Compound  Symmetry  Case  Method  Remark  Result
a-Si3N4 (4.3 NH2/nm², 4.3 NH/nm²) after the reaction N-H* + MoO2Br2 → N-MoO2Br* + HBr  -  reaction MoO2Br* + H2 → MoHOBr(OH)*, 10 Pa gas pressure, 1.16 nm² cell  transition-state theory on optB88-vdW//r2SCAN+rVV10  not checked against measurements; a lower path may exist; its edge-sharing tetrahedra may be unusually reactive; one patch of a glass that a learned potential made; the precursor's own reaction is doubtful; the product can fall back, so it assumes a further step that takes 1 s; the slab has a lower form; with estimated vibrations  log10 of the net rate per site in s⁻¹, ignoring competing reactions (150 °C) -22.2; log10 of the net rate per site in s⁻¹, ignoring competing reactions (250 °C) -20.1; log10 of the net rate per site in s⁻¹, ignoring competing reactions (350 °C) -18.8; log10 of the net rate per site in s⁻¹, ignoring competing reactions (450 °C) -17.9
Si3H8 adsorbed on Si-terminated C54-TiSi2(111)  -  -  rev-vdW-DF2  some starts fell apart, so it may be short-lived  shortest bond from adsorbate Si to surface Ti 2.73 Å; shortest bond from adsorbate Si to surface Si 2.88 Å; shortest bond from adsorbate H to surface Si 1.77 Å; shortest bond from adsorbate H to surface Ti 1.85 Å; longest Si-H bond length within the adsorbate 1.88 Å; Si-Si bond length within the adsorbate 2.36 Å
cyclo[CCHCHCHCH]* + * → cyclo[CCCHCHCH]* + H* on NiSi(111) (Ni/Si-terminated)  -  -  r2SCAN+rVV10//rev-vdW-DF2  the same calculation in rev-vdW-DF2 missed its lab check  activation barrier from the adsorbed reactant 0.93 eV
alpha-WB  I41/amd  r2SCAN structure  r2SCAN meta-GGA  -  ballistic conductance per area (across the (001) plane) 0.567 ×10¹⁵ S/m²; ballistic conductance per area (across the (100) plane) 0.780 ×10¹⁵ S/m²; ballistic conductance per area (across the (110) plane) 0.753 ×10¹⁵ S/m²; ballistic conductance per area (across the (101) plane) 0.776 ×10¹⁵ S/m²; ballistic conductance per area (across the (111) plane) 0.751 ×10¹⁵ S/m²
polar orthorhombic HfO2 (space group 29) with cation-site Sc at 12.5% and compensating O vacancies on 3.12% of the O sublattice  -  fully relaxed, one Hf28Sc4O62 special quasirandom structure (SQS), single-domain, x_1 along the long axis and x_3 along P, with P referenced to fluorite  r2SCAN meta-GGA  not checked against measurements  elastic constant C11 365 GPa; elastic constant C22 396 GPa; elastic constant C33 396 GPa; elastic constant C23 129 GPa; elastic constant C13 108 GPa; elastic constant C12 141 GPa
gas-phase dissociative electron attachment e⁻ + AlMe2(OSiMe3) → AlMe2⁻ + OSiMe3  -  -  ωB97M-V//ωB97X-D3(BJ)  not checked against measurements  thermochemical threshold energy at 0 K 5.00 eV
hydrogen-passivated silicon (110) surface  -  reaction GeH2(g) + H* → GeH3* (insertion in a surface bond) at a surface Si atom, 1.25 nm² surface cell  transition-state theory on r2SCAN+rVV10  not checked against measurements  log10 of the rate constant of crossing the barrier in s⁻¹ (from the adsorbed state, 400 °C) 11.7; log10 of the rate constant of crossing the barrier in s⁻¹ (from the adsorbed state, 600 °C) 12.0; log10 of the rate constant of crossing the barrier in s⁻¹ (from the adsorbed state, 800 °C) 12.2; log10 of the rate constant of crossing the barrier in s⁻¹ (from the adsorbed state, 1000 °C) 12.3
reaction GeH2(NH2)2(g) + e⁻ → GeH2(NH2)(g) + NH2⁺(g) + 2e⁻  -  -  PBE0-D3(BJ)//ωB97X-D3(BJ)  not checked against measurements  thermochemical threshold energy at 0 K 14.55 eV
an adlayer of acac on Ru/Si-terminated CsCl-type RuSi(110)  -  1.7 nm² cell, acac: acetylacetonate  rev-vdW-DF2  -  work function (4.1 per nm²) 3.76 eV; mean Bader charge per adsorbate (4.1 per nm²) -1.09 e
the reaction cyclo[C(CH2)CHCHCHCH]* → cyclo[C(CH)CHCHCHCH]* + H* on Ir(111)  -  -  harmonic transition-state theory on RPBE//rev-vdW-DF2  -  log10 of the forward rate constant in s⁻¹ (200 °C) 1.7; log10 of the forward rate constant in s⁻¹ (300 °C) 3.7; log10 of the forward rate constant in s⁻¹ (400 °C) 5.1; log10 of the backward rate constant in s⁻¹ (300 °C, per site at unit coverages) 8.5; log10 of the reaction probability per collision from the gas (300 °C) 0.0
densified amorphous SiO2  -  one H2 molecule  transition-state theory on rev-vdW-DF2 on r2SCAN+rVV10 geometries  not checked against measurements; the glass is a bond-switching model; uncertain by an order of magnitude or more; a real film may be far more permeable  log10 of the permeability in mol/(m s Pa) (dilute gas, 25 °C, median over 5 cells) -28.1; log10 of the permeability in mol/(m s Pa) (dilute gas, 200 °C, median over 5 cells) -22.5; log10 of the permeability in mol/(m s Pa) (dilute gas, 400 °C, median over 5 cells) -19.7; log10 of the permeability in mol/(m s Pa) (dilute gas, 900 °C, median over 5 cells) -16.8
180° domain wall of (010) orientation in Hf0.375Zr0.625O2 in its polar orthorhombic Pca2_1 structure  -  opposite tetragonal pattern on the two sides, polar layers in registry, local Pbca structure, one random alloy configuration, 168-site supercell  HSE06 on r2SCAN+rVV10 geometries  not checked against measurements  wall energy 0.0 mJ/m²; mean barrier for the wall to move one step, held flat (with oxygen crossing the cation plane) 264 mJ/m²
substitutional Si on the W site in freestanding WSi2N4 monolayer  -  -  HSE06 hybrid DFT  such values missed their lab check  transition level above valence band (0/-1) 1.04 eV; transition level below conduction band (0/-1) 1.60 eV; transition level relative to the vacuum level (0/-1) -4.44 eV; transition level above valence band (-1/-2) 1.94 eV; transition level below conduction band (-1/-2) 0.70 eV; transition level relative to the vacuum level (-1/-2) -3.54 eV
an isolated pair of neutral Ca and W atoms  -  lowest electronic state found, relative to the separate atoms  scalar-relativistic PBE0  not checked against measurements; lacks spin-orbit coupling, which matters here  interaction energy (1 Å apart) 140.6 eV; interaction energy (1.1 Å apart) 89.80 eV; interaction energy (1.2 Å apart) 58.47 eV; interaction energy (1.3 Å apart) 38.00 eV; interaction energy (1.4 Å apart) 24.21 eV; interaction energy (1.5 Å apart) 15.26 eV
polar orthorhombic (Pca21) HfO2 with Sn on 6.25% of the cation sites and uncompensated vacancies on 3.12% of the O sites  -  stress-free, one quasi-random Hf30Sn2O62 cell  r2SCAN meta-GGA  not checked against measurements  mean static permittivity (at fixed strain) 22.7; mean optical permittivity 4.88; static permittivity along the long axis a (at fixed strain) 20.4; static permittivity along b (at fixed strain) 24.1; static permittivity along the polar axis c (at fixed strain) 23.5
electron-induced dipolar dissociation (DD) of an isolated Sn(CF3) molecule into Sn⁺ and [CF3]⁻  -  -  CCSD(T)//ωB97X-D3(BJ)  not checked against measurements  thermochemical threshold energy at 0 K 7.67 eV